DFT results

Within r²SCAN+rVV10 shifted to the HSE06 gap, monoclinic SrBaGeS$_{4}$ (#11) is found to have a n (E ∥ b, λ = 589 nm) of 2.25, a principal refractive index at 589 nm (axis close to the bc-plane normal) of 2.26 and a principal index of refraction at λ = 589 nm with vibration direction 9° from c of 2.30. Within DFT-r2SCAN, tetragonal Al$_{3}$HfSc$_{4}$ (#123) is found to have a N_3d(E$_{F}$) of Sc in states/(eV·Sc atom) of 0.65, a N_5d(E$_{F}$) of Hf in states/(eV·Hf atom) of 1.02 and a N_3p(E$_{F}$) of Al in states/(eV·Al atom) of 0.18. Within DFT-r2SCAN, monoclinic Ni$_{4}$Zr (#12) is found to have a formation enthalpy of -0.4 eV/atom. Within r²SCAN+U, triclinic SnHfFe$_{2}$O$_{6}$ (#1) is found to have an incompressibility of 187 GPa. monoclinic C$_{13}$H$_{18}$N$_{4}$O$_{3}$ (#15) was studied in r²SCAN+rVV10, where its m$_{e}$*[001] equals 2.8 m₀, its electron mass parallel to the b-axis equals 6.0 m₀ and its electron effective mass perpendicular to the bc plane equals 15 m₀. Within DFT-r2SCAN, tetragonal Zn$_{3}$Pt$_{12}$Nb (#123) is found to have a DOS at the Fermi level of 0.70 per eV per atom. Within r²SCAN+rVV10, rhombohedral Ac$_{4}$N$_{3}$ (#166) is found to have a formation enthalpy of -1.2 eV/atom. Within r²SCAN+rVV10, C14H20N2O3S (P-1) is found to have an average Bader charge of C of 0.18 e, an average Bader charge of H of 0.05 e, an average Bader charge of O of -1.31 e, an average Bader charge of N of -1.37 e and an average Bader charge of S of 3.13 e. tetragonal Ni$_{12}$Fe$_{3}$Ge (#123) was studied in DFT-r2SCAN, where its net magnetization equals 1.13 T and its spin polarisation P(E$_{F}$) equals -54 %. orthorhombic Ta$_{4}$CTe$_{8}$ (#55) was studied in r²SCAN+rVV10, where its ⟨V$_{Bader}$⟩(Ta) equals 14.2 Å^3, its ⟨V$_{Bader}$⟩(C) equals 12.5 Å^3 and its ⟨V$_{Bader}$⟩(Te) equals 33.4 Å^3. hexagonal Pt$_{8}$LaSrB$_{2}$ (#191) was studied in DFT-r2SCAN, where its worst-axis resistivity scaling figure of merit ρ$_{0}$ × λ equals 32.9 ×10⁻¹⁶ Ω m². Within DFT-r2SCAN, orthorhombic RhHf$_{3}$N (#63) is found to have a spectral width of the hyperbolic regime of 0.00 eV and an average interband ε₂ between 800 and 2500 nm of 33. Within r²SCAN+rVV10, monoclinic SnCaCl$_{4}$ (#12) is found to have an in-plane conduction-band effective mass of 0.69 m₀, a density of states effective mass for electrons of 1.4 m₀, a N$_{C}$ (300 K) of 4e+19 per cm³, an energy separation between the two lowest conduction bands of 0.99 eV, a hole mass of 1.3 m₀ and an in-plane hole effective mass of 1.0 m₀. Within DFT-r2SCAN, monoclinic MoZnCa$_{2}$O$_{6}$ (#14) is found to have an elastic modulus c$_{44}$ of 94.8 GPa, an elastic modulus c$_{55}$ of 77.0 GPa, an elastic modulus c$_{66}$ of 51.3 GPa, an elastic modulus c$_{15}$ of 5.1 GPa, an elastic modulus c$_{25}$ of -1.4 GPa and an elastic modulus c$_{35}$ of 5.5 GPa. Within DFT-r2SCAN, hexagonal TiHf$_{3}$ (#194) is found to have a V$_{zz}$ at the Hf nucleus of 9.39 ×10²¹ V/m², a quadrupole asymmetry parameter for hafnium of 0.00, a magnitude of C$_{Q}$(Hf) of 765 MHz, a maximum hafnium nuclear quadrupole resonance (NQR) frequency of 164 MHz, a V$_{zz}$ at the Ti nucleus of 1.84 ×10²¹ V/m² and a quadrupole asymmetry parameter for titanium of 0.00. Within DFT-r2SCAN, MnGa2Se2S2 (P1) is found to have an elastic modulus c$_{45}$ of -0.3 GPa, an elastic modulus c$_{46}$ of 1.0 GPa and an elastic modulus c$_{56}$ of -0.3 GPa. Within r²SCAN + spin-orbit coupling, tetragonal SnBaRb$_{2}$Se$_{4}$ (#121) is found to have a spin-orbit split-off energy of 0.17 eV, a SOC-induced valence-band spin splitting of 9 meV, a valence-band linear Rashba/Dresselhaus spin-splitting coefficient of 0.13 eV Å and a conduction-band spin splitting of 0.00 meV. TaNi2Te3 (P21/m) was studied in r²SCAN+rVV10, where its N_3d(E$_{F}$) of Ni in states/(eV·Ni atom) equals 0.50, its N_5d(E$_{F}$) of Ta in states/(eV·Ta atom) equals 0.41, its N_5s(E$_{F}$) of Te in states/(eV·Te atom) equals 0.006 and its N_5p(E$_{F}$) of Te in states/(eV·Te atom) equals 0.24. Rb2MnF4 (I4/mmm) was studied in r²SCAN+U, where its formation enthalpy equals -3.0 eV/atom. orthorhombic IrPaCsO$_{6}$ (#74) was studied in DFT-r2SCAN, where its net magnetic moment μ equals 0.0 μB per atom. LiCdPS4 (I-4) was studied in DFT-r2SCAN, where its hole effective mass m$_{h}$* in the (001) plane equals 1.2 m₀ and its c-axis hole mass m$_{h}$,c equals 1.4 m₀. SrCu(OH)4·H2O (P2/c) was studied in DFT-r2SCAN, where its effective mass of electrons equals 18.00 m₀. Within r²SCAN+rVV10, tetragonal NbCs$_{2}$Cl$_{4}$F$_{2}$ (#139) is found to have a largest sphere-integrated spin magnetic moment of 0.41 Bohr magnetons. Within DFT-r2SCAN, tetragonal FeTa$_{4}$P (#124) is found to have a mean atomic volume of 16 A^3/atom.